First-principles data

Task: estimate the LC-ωPBE-D3(BJ)/SMD//B3LYP-D4 with no outer waters result for the aqueous conversion of [MnCl3(H2O)2]⁻ (trigonal bipyramidal, sextet) to [MnCl3(H2O)3]⁻ (octahedral, sextet) (liquid water as the balancing species) (remark: not checked against measurements).
Answer: standard Gibbs energy change at 25 °C 19.3 kJ/mol

Q: What does PBE0-D3(BJ)/SMD//B3LYP-D4 with no outer waters give for the aqueous conversion of [Cu(CH3S)(H2O)4]⁺ (square pyramidal, doublet, ligand bound by 1 thiol S) to [Cu(CH3S)(H2O)3]⁺ (tetrahedral, doublet, ligand bound by 1 thiol S) (balanced by liquid water; ligand, in any protonation state: methanethiolate) (remark: not checked against measurements)?
A: The standard Gibbs energy change at 25 °C is 2.3 kJ/mol.

Q: What does PBE0-D3(BJ)/SMD//B3LYP-D4 with no outer waters give for the aqueous conversion of [HfF5(H2O)2]⁻ (pentagonal bipyramidal, singlet) to [HfF5(H2O)]⁻ (octahedral, singlet) (liquid water as the balancing species) (remark: not checked against measurements)?
A: The standard Gibbs energy change at 25 °C is -25.7 kJ/mol.

Task: estimate the LC-ωPBE-D3(BJ)/SMD//B3LYP-D4 with no outer waters result for the aqueous conversion of [PbCl2(H2O)] (trigonal pyramidal, singlet) to [PbCl2(H2O)2] (seesaw, singlet) (liquid water as the balancing species) (remark: not checked against measurements).
Answer: standard Gibbs energy change at 25 °C 3.8 kJ/mol

Task: estimate the LC-ωPBE-D3(BJ)/SMD//B3LYP-D4 with no outer waters result for the aqueous conversion of [HfF4(H2O)2] (octahedral, singlet) to [HfF4(H2O)3] (capped trigonal prismatic, singlet) (liquid water as the balancing species) (remark: not checked against measurements).
Answer: standard Gibbs energy change at 25 °C 23.0 kJ/mol

Q: What does LC-ωPBE-D3(BJ)/SMD//B3LYP-D4 with no outer waters give for the aqueous conversion of [Ni(C2O4)(OH)(H2O)3]⁻ (octahedral, triplet, ligand bound by 2 carboxyl O) to [Ni(C2O4)(OH)(H2O)2]⁻ (square pyramidal, triplet, ligand bound by 2 carboxyl O) (balanced by liquid water; ligand, in any protonation state: oxalate) (remark: not checked against measurements)?
A: The standard Gibbs energy change at 25 °C is 7.3 kJ/mol.

Task: estimate the PBE0-D3(BJ)/SMD//B3LYP-D4 with no outer waters result for the aqueous conversion of [Cu(NH3)2(OH)(H2O)2]⁺ (square pyramidal, doublet) to [Cu(NH3)2(OH)(H2O)]⁺ (square planar, doublet) (liquid water as the balancing species) (remark: not checked against measurements).
Answer: standard Gibbs energy change at 25 °C -3.8 kJ/mol

Q: What does LC-ωPBE-D3(BJ)/SMD//B3LYP-D4 with no outer waters give for the aqueous conversion of [Co(C2O4)(H2O)4]⁺ (octahedral, singlet, ligand bound by 2 carboxyl O) to [Co(C2HO4)(OH)(H2O)3]⁺ (octahedral, quintet, ligand bound by 2 carboxyl O, protonated at carboxyl O) (balanced by liquid water; ligand, in any protonation state: oxalate) (remark: not checked against measurements)?
A: The standard Gibbs energy change at 25 °C is 47.8 kJ/mol.

Task: estimate the ωB97M-V/SMD//B3LYP-D4 with 12 explicit outer waters and a learned potential's vibrations result for the aqueous conversion of [Pb(H2PO4)(H2O)4]⁺ (square pyramidal, singlet, ligand bound by 1 phosphoryl O, protonated at phosphoryl O ×2) to [Pb(H2PO4)(H2O)6]⁺ (pentagonal bipyramidal, singlet, ligand bound by 1 phosphoryl O, protonated at phosphoryl O ×2) (balanced by liquid water; ligand, in any protonation state: phosphate) (remark: not checked against measurements; unsure by about 10 kJ/mol).
Answer: standard Gibbs energy change at 25 °C 22.0 kJ/mol

Task: estimate the LC-ωPBE-D3(BJ)/SMD//B3LYP-D4 with no outer waters result for the aqueous conversion of [Hf(C2O4)(OH)4]²⁻ (distorted octahedral, singlet, ligand bound by 2 carboxyl O) to [Hf(C2O4)(OH)4(H2O)]²⁻ (pentagonal bipyramidal, singlet, ligand bound by 2 carboxyl O) (balanced by liquid water; ligand, in any protonation state: oxalate) (remark: not checked against measurements).
Answer: standard Gibbs energy change at 25 °C 30.0 kJ/mol

Task: estimate the LC-ωPBE-D3(BJ)/SMD//B3LYP-D4 with no outer waters result for the aqueous conversion of [Zr(C2H3O2)(OH)3(H2O)2] (distorted octahedral, singlet, ligand bound by 1 carboxyl O) to [Zr(C2H3O2)(OH)3(H2O)] (octahedral, singlet, ligand bound by 2 carboxyl O) (balanced by liquid water; ligand, in any protonation state: acetate) (remark: not checked against measurements).
Answer: standard Gibbs energy change at 25 °C 0.6 kJ/mol

Task: estimate the LC-ωPBE-D3(BJ)/SMD//B3LYP-D4 with no outer waters result for the aqueous conversion of [ZrCl2(OH)3(H2O)]⁻ (octahedral, singlet) to [ZrCl2(OH)3(H2O)2]⁻ (pentagonal bipyramidal, singlet) (liquid water as the balancing species) (remark: not checked against measurements).
Answer: standard Gibbs energy change at 25 °C 38.7 kJ/mol